DFT results

| compound | symmetry | functional | atomic volume [Å³/atom] |
|---|---|---|---|
| hexagonal In<sub>5</sub>C<sub>3</sub>N | No. 186 | PBEsol | 16.5 |